Computed values

| Formula | Space group | Case | Theory | Remark | Result |
|---|---|---|---|---|---|
| reaction Co(Cp)* + O* → Co(cyclo[CCHCHCHCH])* + OH* on Co(0001) | - | - | optB88-vdW//rev-vdW-DF2 | the same calculation in rev-vdW-DF2 missed its lab check | barrier height from the separately adsorbed reactants 1.55 eV |
| pristine iridium (111) substrate | - | surface Ir atom (bonded to H and 9 Ir, and to Si of the adsorbate; 0.2 Å above the adsorbate-free surface's top heavy atom; one of 2 alike) beside reacted SiH3 (split into SiH (on Ir) and 2 × H (on Ir)), coverage 0.98 per nm² | r2SCAN ΔSCF on r2SCAN+rVV10 geometries | its lab check passed, but had no case like this; other products may be lower | Ir 4f7/2 core-level binding energy relative to E$_{F}$ (calibrated against one experimental peak) 60.76 eV; Ir 4f7/2 chemical shift referenced to the substrate's own Ir 4f7/2 line -0.05 eV; initial-state term of ΔE$_{B}$(Ir 4f7/2) relative to the substrate line -0.32 eV; Ir 4f7/2 final-state shift vs. the substrate line 0.27 eV |
| α-quartz SiO2 | P3221 | N on O's site next to N on O's site, charge +1, spin 1/2, about C1 symmetry, nucleus: N with 1 N at 1.38 Å and 2 Si at 1.85 to 1.86 Å, part of the defect, 1.38 Å from the atom with the most spin | PBEsol on HSE06 geometries | - | isotropic ¹⁴N hfcc 11.9 MHz; ¹⁴N anisotropic hyperfine constant b (A∥ = a + 2b) 22.6 MHz; ¹⁴N nuclear quadrupole coupling constant 3.80 MHz; Voronoi spin population of the atom 0.429 electrons |
| V_N near the Si$_{3}$N$_{4}$/Al$_{0.25}$Ga$_{0.75}$N interface on the polar faces of Al$_{0.25}$Ga$_{0.75}$N | - | 5.3 Å into the amorphous Si3N4 from interface 2, the N face, (000-1), of Al0.25Ga0.75N against Si3N4, at a site bonded to 3 Si | HSE06 | one site in one model | total spin moment in charge state +1 0.00 μB; R$_{min}$(Si-Si) across the vacancy (charge +1) 2.44 Å |
| reaction Rh(CH$_{2}$CHCH$_{2}$)(CO)* → Rh(CH$_{2}$CHCH$_{2}$)* + CO* on Si-terminated MnP-type RhSi(011) (axes b < a < c) | - | - | rev-vdW-DF2 | this method puts whole depositions too far uphill | ΔE of reaction with adsorbates at infinite separation 0.40 eV |
| SiF$_{2}$(ads) on CoSi$_{2}$(110) with Co/Si termination | - | - | r2SCAN+rVV10//rev-vdW-DF2 | the same calculation in rev-vdW-DF2 missed its lab check | chemisorption or physisorption energy (negative if bound) -2.45 eV; formation energy referenced to gas-phase HF, SiH$_{4}$ and H$_{2}$ -3.30 eV |
| Si(100)-(2×1):Cl with one Cl per dimer atom | - | etch step (*O)(*Si)(*SiCl)SiCl + Cl2(g) → (*O)(*Si)SiCl2 + *SiCl2 (Cl2 breaking the Si-Si dimer bond; O inserted in one of its back bonds), 1.18 nm² cell | transition-state theory on RPBE//r2SCAN+rVV10 | r2SCAN+rVV10 missed its lab check on barriers; a lower path may exist | decadic logarithm of the barrier-crossing frequency per vacant site in s⁻¹ from the gas at 1 Torr and 25 °C -18.1; decadic logarithm of the barrier-crossing frequency per vacant site in s⁻¹ from the gas at 1 Torr and 250 °C -9.3; decadic logarithm of the barrier-crossing frequency per vacant site in s⁻¹ from the gas at 1 Torr and 600 °C -4.4 |
| bare (0001) surface of α-Al$_{2}$O$_{3}$ | - | N atom (bonded to H, N and C; donating an H bond to O) of intact adsorbed benzotriazole, coverage 0.73 per nm² | PBEsol ΔSCF on r2SCAN+rVV10 geometries | not checked against measurements | core-level N 1s binding-energy shift (relative to N bonded to H, C and N in gaseous benzotriazole) -1.08 eV |
| methyl-terminated OSG (SiCOH) with Me/Si ≈ 0.67 (Si$_{27}$C$_{18}$O$_{45}$H$_{54}$ cell) | - | reaction Si-O + H2 → Si-H + H-O of one molecule with one Si-O bond, at one 1.64 Å bond picked as typical, with the attacked Si bonded to 3 O and 1 C, and the leaving O to 2 Si at an angle of 138° to the bond | r2SCAN+rVV10 | not checked against measurements; the glass is a bond-switching model | insertion energy of the intact molecule from the gas phase to a site beside the bond in the empty glass -0.06 eV |
| WSSe-on-MoSe$_{2}$ heterobilayer in AbA CaC registry (S-W-Se with S at the interface) | - | sites lettered from the bottom, anions in capitals, strained to a common lattice | rev-vdW-DF2 | not checked against measurements; sensitive to the choice of valence shells | total energy relative to the AbA BcB configuration 6.18 meV per unit cell; interlayer gap Δz between the interfacial atomic planes 3.108 Å |
| SiF$_{3}$CH$_{3}$* on the Si-terminated hexagonal MoSi$_{2}$(10-11) surface | - | - | rev-vdW-DF2 | this method missed its lab check on binding energies | ΔG of adsorption at 200 °C and a pressure of 10 Pa, harmonic adsorbate model 0.82 eV; ΔG of adsorption at 300 °C and a pressure of 10 Pa, harmonic adsorbate model 1.04 eV; ΔG of adsorption at 400 °C and a pressure of 10 Pa, harmonic adsorbate model 1.26 eV |
| the gas-phase reaction LuBr3 → LuBr2 + Br | - | - | PBE0-D3(BJ) | - | Lu-Br bond distance to the departing ligand in the reactant complex 2.537 Å; cumulative Wiberg-Mayer bond order of the leaving ligand to the remaining fragment 1.03; relaxed stretching force constant of the bond being broken 177 N/m; q$_{Bader}$(LG), reactant (LG = leaving group) -0.68 e; ΔE$_{elec}$ for dissociation into unrelaxed fragments 452 kJ/mol |
| gaseous Pt(PF3)2 | - | name: bis(trifluorophosphine)platinum | B2GP-PLYP-D3(BJ)//ωB97X-D3(BJ) | not checked against measurements | vertical ionization energy 9.45 eV; first adiabatic ionization energy 8.75 eV; vertical electron affinity (VEA) 0.71 eV; AEA 1.08 eV; VDE of the anion 1.45 eV |
| bare WC(0001), ending in W versus methylated amorphous SiO2 (a model of SiOCH), with 2.8 Si-CH3 and 1.4 OH per nm² | - | initial uptake of bis(ethylcyclopentadienyl)ruthenium after the inhibitor aniline (100 Pa; a full layer wherever it stays), precursor at 10 Pa | transition-state theory on optB88-vdW//r2SCAN+rVV10 (no better than guessing on published processes) | r2SCAN+rVV10 missed its lab check on sticking probabilities; first steps on ideal surfaces, not a film's selectivity; one patch of a glass that a learned potential made; the slab may have a lower form; this approach missed its lab check on selectivity; uptake on SiOCH is rough; uptake on WC(0001) may be too high | log₁₀ of the uptake-rate ratio of WC(0001) to SiOCH at 250 °C 7.0; log₁₀ of the uptake-rate ratio of WC(0001) to SiOCH at 350 °C 5.1 |
| gas-phase reaction TeMe → Te + Me | - | - | r2SCAN-D4//PBE0-D3(BJ) | spin-orbit coupling is treated only roughly | BDE at 298 K 215.7 kJ/mol |
| Si$_{0.5}$Ge$_{0.5}$(100)-(2×1), with one F on each dimer atom | - | etch step F(g) → F (on the site's own Si), with the surface's Ge-Si (the named bond) parted (the first reaction of F• near the Si-Ge back bond of (*Ge)2SiF2; once the site has reacted with 1 F2), at a site where one Si atom starts bonded to F at 1.58, F at 1.59, Ge at 2.37, Ge at 2.37 Å, 1.22 nm² cell | rev-vdW-DF2//r2SCAN+rVV10 | not checked against measurements; a structure isn't fully relaxed; its electronic state is in doubt; one random arrangement of the alloy | product energy with respect to the separated reactants -4.45 eV |
| amorphous InGaZnO$_{4}$ with a low mass density of 5.24 g cm⁻³ | - | Ga atom (bonded to 4 O; 3.16 Å from the defect) at interstitial H (charge -1; as a hydroxyl; nearest metals Ga at 2.4 Å, Zn at 2.8 Å, In at 2.9 Å, Ga at 3.0 Å and Ga at 3.2 Å) | r2SCAN | not checked against measurements; a learned potential made the glass; it may ionize in a larger cell; metals trap two of the electrons, and in HSE06 such forms are almost never as stable as charge +1; includes a lasting rearrangement of the glass; without the cell's charged background, about 0.2 eV higher per unit of positive charge; with the core hole its sign may differ | ΔE$_{B}$(Ga 1s, initial state) with respect to the pristine-film Ga average -0.15 eV; defect-induced initial-state shift in the Ga 1s binding energy of the same atom 0.09 eV |
| bare NiAl(110) | - | Ge atom (in Cl3Ge; bonded to 3 Cl, and to Ni of the surface) of reacted GeCl4 (split into Cl3Ge (on Al and Ni) and Cl (on Al and Ni)), coverage 1.08 per nm² | r2SCAN on r2SCAN+rVV10 geometries | other products may be lower | ground-state partial charge on Ge from Bader analysis 1.16 e; atoms-in-molecules (AIM) charge on Ge with the core vacancy present and its charge counted 1.07 e; extra electrons in the adsorbate's Bader volumes with the core hole relative to the ground state (overestimate of charge transfer) 0.91 |
| tetragonal P4mm KNbO$_{3}$(001) ferroelectric capacitor with Pd(001) electrodes under short-circuit boundary conditions | - | 16 cation planes thick, ending in NbO2 below and KO above, fcc Pd strained to fit the film, abrupt single-domain model, polarized toward the top interface, reached by spontaneous reversal from the opposite polarity | r2SCAN+rVV10 | not checked against measurements; carriers spilled into the film in r2SCAN+rVV10, so barriers and fields reflect a pinned band edge, not the interface | P$_{z}$(E = 0) of the mid-film structure 40.8 μC cm⁻²; D (mid-film) 41.5 μC cm⁻² |
| M-phase (P21/c) ZrO$_{2}$ (001) film with 6 layers of metal ions and vacuum on both sides | - | with 2 × (O added as a peroxide) on each face per 27 Å² cell | r2SCAN+rVV10 | not checked against measurements; the k-mesh can miss a band edge | ionisation energy I (mean of top and bottom faces) 7.63 eV; E$_{vac}$ − E$_{CBM}$ averaged over both faces 4.47 eV; calculated energy gap (counting any surface states) 3.2 eV |
| O interstitial at the coincidence-lattice interface between Al$_{3}$Sc(111) and Ti-terminated TiN(111) | - | one solute atom per 0.87 nm², matched at 1:4 surface cells, rotated by 0°, TiN strained by -3.4% and -3.4% | PBEsol | not checked against measurements; an idealized interface, with no sites tried inside the TiN | segregation energy at the most stable site, relative to an interstitial site in bulk Al$_{3}$Sc (negative = favourable) -0.46 eV |
| cubic Pt | No. 225 | Pt-site Ag impurity at the 60° dislocation (b = 1/2⟨110⟩), Burgers vector 1/2⟨110⟩, line along ⟨110⟩, glide plane (111), one defect per 8.3 Å of line | RPBE on PBEsol geometries | the same calculation in r2SCAN missed its lab check in other metals | defect–dislocation binding energy, positive for attraction 0.24 eV |
| non-crystalline In–Ga–Zn oxide with [In]:[Ga]:[Zn] = 2:1:2 | - | Ga atom (bonded to 5 O; 3.50 Å from the defect) at interstitial H (charge -1; as H on metal; nearest metals Zn at 1.8 Å, In at 1.8 Å, Zn at 3.0 Å, Ga at 3.0 Å and In at 3.0 Å) | r2SCAN | such values missed their lab check; a learned potential made the glass; usually not the lowest form at this charge; includes a lasting rearrangement of the glass | gallium-71 quadrupolar coupling C_Q 10.7 MHz; quadrupole asymmetry parameter η 0.17 |
| gas-phase dissociative ionization e⁻ + SnH2(NHMe2) → SnH2 + HNMe2⁺ + 2 e⁻ | - | - | ωB97M-V//ωB97X-D3(BJ) | not checked against measurements | thermochemical threshold at 0 K 9.22 eV |